1. TS for inward diffusion of C at Sc-terminated ScSi(010), axes c < a < b, 1.7 C atoms/nm², between its most stable site on the surface and that up to 2.15 Å deep: rev-vdW-DF2 (remark: run without spin, though it may be magnetic) z(C) − z(top atoms of clean surface) -0.68 Å, minimum C–Si interatomic distance 1.85 Å, minimum C–Sc interatomic distance 2.15 Å, Bader charge on C -2.29 e
2. TS for C penetration into the Si/Ti-terminated Ti5Si3(0001) surface, 2.1 C atoms/nm², between its most stable site up to 2.15 Å deep and that 2.15 to 4.3 Å deep: rev-vdW-DF2 z(C) − z(top atoms of clean surface) -2.38 Å, minimum C–Ti interatomic distance 1.94 Å, minimum C–Si interatomic distance 2.07 Å, Bader charge on C -1.83 e
3. subsurface interstitial C under the Si/Ti-terminated C54-TiSi2(131) surface, axes a < b < c, 1.4 C atoms/nm², most stable site up to 2.15 Å deep: rev-vdW-DF2 (remark: a host atom moved far off its site) z(C) − z(top atoms of clean surface) -1.12 Å, minimum C–Si interatomic distance 1.93 Å, minimum C–Ti interatomic distance 2.35 Å, Bader charge on C -1.93 e